1. PbZn2GeN4 (space group Pmn21, orthorhombic): r2SCAN volume per atom 13 Å³ per atom
2. Zn2Si2AsP3 (space group C2): the study of doping limits (r2SCAN, against HSE06's band edges) n-type doping limit (E_CBM − EF) 0.13 eV, p-type doping limit relative to the valence band maximum -0.09 eV, larger of the doping-limit offsets EC − E_lim(n) and E_lim(p) − EV 0.13 eV
3. As2Te2S (space group R-3m, rhombohedral), V_{S}^{0}: r2SCAN+rVV10 net moment change per monovacancy (ΔM_vac) 0.00 μ_B
4. Zr2Be2Pb (space group Cmmm, orthorhombic), (010) face: r2SCAN surface formation energy 1.4 J/m²